Simulation summary

According to HSE06+BSE, inverse spinel TiMg2O4 (Imma, no. 74) has a ground-state direct-exciton binding energy of 1.222 eV, a lowest optically allowed excitonic transition energy of 3.205 eV and a n(589 nm) with excitonic effects of 2.069. Measurements on TiMg2O4 (cubic, Fd-3m) find a refractive index of 1.959 (at 589 nm).
At the G0W0+BSE level, CsRbHOCl (P1) (+1.5% biaxial strain in the (001) plane) shows a ground-state direct-exciton binding energy of 1.136 eV, a lowest optically allowed excitonic transition energy of 4.929 eV and a n(589 nm) with excitonic effects of 1.614.
At the HSE06+BSE level, Y2O2Te (I4/mmm, no. 139) shows a ground-state direct-exciton binding energy of 0.377 eV, a lowest optically allowed excitonic transition energy of 2.673 eV and a n(589 nm) with excitonic effects of 2.951.
At the HSE06+BSE level, BaMg2O3 (Immm) (-0.8% biaxial strain in the (100) plane) shows a ground-state direct-exciton binding energy of 0.514 eV and a n(589 nm) with excitonic effects of 2.017.
According to HSE06+BSE, LaNbO4 (P2/c) (remark: doubtful) has a ground-state direct-exciton binding energy of 1.077 eV and a n(589 nm) with excitonic effects of 2.173. Experiment gives LaNbO4 (C2/c) a refractive index of 2.087 (at 589 nm, least principal value).
At the HSE06+BSE level, MgKRbH4 (I4mm, no. 107) (5 GPa) shows a ground-state direct-exciton binding energy of 0.552 eV and a n(589 nm) with excitonic effects of 2.033.
At the HSE06+BSE level, Ca5B3O9F (Cm, no. 8) (8 GPa) shows a ground-state direct-exciton binding energy of 0.964 eV and a n(589 nm) with excitonic effects of 1.763.
At the HSE06+BSE level, NbAlO4 (I4_1md, no. 109) shows a ground-state direct-exciton binding energy of 0.633 eV and a n(589 nm) with excitonic effects of 2.294.